Simulation summary

LAK on r2SCAN geometries run on P-4m2 InAlP₂ doped with 1.4×10^21 cm^-3 O on P sites (6.25% substitution), ordered alloy, periodic dopants in charge state q = 0, undoped lattice parameters from r2SCAN, w/o SOC (remark: not checked against measurements) finished: calculated mean energy of the lowest majority-channel dopant-induced gap band relative to the valence-band maximum = 0.55 eV, calculated low-energy edge of the first majority-channel impurity band in the forbidden gap, referenced to the valence band edge = 0.25 eV, calculated top of the lowest majority-spin impurity band in the gap above the valence band edge = 0.63 eV, electron filling of the lowest-lying majority-spin impurity band within the bandgap = 100 %, share on O of the lowest majority-spin impurity band in the gap = 11 %, share of the lowest majority-spin impurity band in the gap residing on O's neighboring atoms = 41 %